DFT results

MgZn<sub>2</sub>Se<sub>3</sub> (#31) by DFT-PBEsol -> V/N 23.6 Å3/atom
ScAu<sub>4</sub>Al (#216) by DFT (r2SCAN) -> V/N 18.8 Å3/atom
Ba2TiSnO6 (Fm-3m), at 1.5 GPa by hybrid DFT (HSE06) -> V/N 13.2 Å3/atom
In4Se3S (Pm) by rVV10 -> V/N 30.1 Å3/atom